[HISS] Mg on Ga's site near the interface of amorphous Al2O3 on β-Ga2O3(-201), 2.2 Å into the β-Ga2O3 from interface 1 (remark: one site in one model; the same calculation in HSE06 missed its lab check): (0/-1) charge transition level above the VBM of β-Ga2O3 = 1.52 eV
[LAK ΔSCF on r²SCAN geometries] Ga2O3 in the amorphous state, O atom (neighbours Ga at 1.87 Å (which has 4 O), Ga at 1.88 Å (4 O), Ga at 1.92 Å (4 O); 2.56 Å from the defect) at an O vacancy holding one H (charge +1; as H on metal; the missing O was bonded to 3 Ga; nearest metals Ga at 1.9 Å, Ga at 2.2 Å, Ga at 2.6 Å, Ga at 2.7 Å and Ga at 2.9 Å) (remark: not checked against measurements; a learned potential made the glass; without the cell's charged background, about 0.2 eV higher per unit of positive charge): O 1s core-level shift (CLS) from the mean O binding energy in the pristine film = 0.91 eV
[harmonic transition-state theory on optB88-vdW//rev-vdW-DF2] Al(C2H5)F2* dissociation to AlF2* + C2H5* on NiAl(100)-Al (remark: the same calculation in rev-vdW-DF2 missed its lab check on barriers): log10(k_f/s⁻¹) at 200 °C = 6.7, log10(k_f/s⁻¹) at 300 °C = 7.7, log10(k_f/s⁻¹) at 400 °C = 8.4, log10 of the reverse rate constant in s⁻¹ at 300 °C, per site at unit coverages = 7.7, log10 of the fraction of gas-phase collisions with the surface that lead to reaction at 300 °C = 0.0
[DFT-HSE06] AlGa3P4 [P-43m], arsenic interstitial, an ordered alloy (remark: a lower state may be missing; the guest may have taken a host atom's site; this method missed its lab check): highest stable charge q = 1 e
[ωB97X-D3(BJ)] gaseous CoCp(NMe3)⁺, quartet, cation of: (cyclopentadienyl)(trimethylamine)cobalt: smallest cobalt–carbon internuclear separation (central atom to ligand) = 2.128 Å, longest Co–C distance from the central atom to a ligand = 2.259 Å, Co–N interatomic distance = 2.010 Å, Cp(centroid)–Co–N = 146 °
[r²SCAN molecular dynamics] surface obtained by adding 1.2 O atoms per nm² to bare W(110), recoil ejection of W from the surface, kick along the outward normal to the W atom, which has 10 W-W and 1 W-O bonds to the surface and lies 1.16 Å below the highest atom, 0.85 nm² cell at 0 K, one trajectory after a recoil of 11.45 eV: mag. moment on the W (atomic spheres, 15.86 fs) = 0.00 Bohr magnetons, mag. moment on the W (atomic spheres, 33.25 fs) = 1.37 Bohr magnetons, mag. moment on the W (atomic spheres, 51.25 fs) = 2.41 Bohr magnetons, mag. moment on the W (atomic spheres, 69.25 fs) = 3.04 Bohr magnetons, mag. moment on the W (atomic spheres, 93.25 fs) = 3.30 Bohr magnetons, mag. moment on the W (atomic spheres, 120.25 fs) = 3.79 Bohr magnetons
[HSE06 on r²SCAN geometries] amorphous indium gallium zinc oxide with an atomic ratio of In:Ga:Zn = 2:1:3, O atom (bonded to 1 In, 1 Ga and 1 Zn; 3.95 Å from the defect) at interstitial H (charge -1; as a hydroxyl; nearest metals Zn at 2.5 Å, Ga at 2.7 Å, Zn at 2.7 Å, In at 2.9 Å and In at 2.9 Å) (remark: such values missed their lab check; a learned potential made the glass; it may ionize in a larger cell; metals trap two of the electrons, and in HSE06 such forms are almost never as stable as charge +1; includes a lasting rearrangement of the glass): oxygen-17 quadrupolar coupling C_Q = 4.34 MHz
[PBEsol + non-self-consistent spin-orbit coupling on rescaled r²SCAN geometries] TaN [Fm-3m], free-standing 1.1 nm thick (100) film, 5 atomic layers, 300 K, current along [001] (remark: not checked against measurements): ballistic conductance per unit width = 14.1 G₀/nm, ballistic conductance per unit cross-sectional area = 1.00 ×10¹⁵ S/m², ratio of ballistic conductance per cross-sectional area to that of the bulk = 0.709, electrical conductivity normalized to the bulk value for the same constant relaxation time = 0.498
[HSE06 on r²SCAN geometries] CSi [P6_3mc], fluorine interstitial at the 30-degree Si-core basal-plane Shockley partial, 4H polytype, Burgers vector 1/3⟨1-100⟩, line along ⟨11-20⟩, glide plane (0001), core structure: glide set, with its core atoms paired along the line, one defect per 12.3 Å of line (remark: not checked against measurements): thermodynamically stable defect charge state at the core, midgap Fermi level = 1 e, thermodynamically stable defect charge state in bulk, midgap Fermi level = -1 e, Fermi level above the bulk VBM at which the defect at the core changes between charge states +1 and 0 = 1.87 eV, (+1/-1) transition level above the bulk valence band maximum for the defect in bulk material = 0.96 eV
[rev-vdW-DF2] bare hexagonal La2O3(0001), band of the C-H stretch of CH3 bonded to N (the 3rd highest in wavenumber of 3 such; one mode per cell) at the reacting site after the step SiMe3(NMe2) → SiMe3* + NMe2*, 1.2 nm² cell (remark: such values missed their lab check in r2SCAN+rVV10; the product may have lower forms): harm. freq. = 2626 1/cm
[rev-vdW-DF2] parallel bilayer of MgCl2 on PtSe2 midway between AbC AbC and AbC BcA stacking, sites lettered from the bottom, anions in capitals, strained to a common lattice (remark: not checked against measurements; sensitive to the choice of valence shells): relative energy with respect to AbC AbC stacking = 10.95 meV per unit cell, spacing of the atomic planes bounding the van der Waals gap = 3.272 Å
[r²SCAN+rVV10] one V atom on free-standing monolayer 1H-WS2 with O in place of one S of the upper face (remark: this method missed its lab check): depth of the deepest binding site below the free-atom energy (positive if bound) = 2.12 eV, E_TS (through-sheet penetration, free atom = 0) = 1.35 eV, most favourable site energy per V atom relative to bulk V = 2.79 eV, energy of the penetration transition state referenced to bulk V = 6.27 eV, lowest-energy-site energy with respect to an adatom on the pristine monolayer = -0.18 eV, ΔE_TS for passing through the sheet (ref. adatom on pristine sheet) = 3.30 eV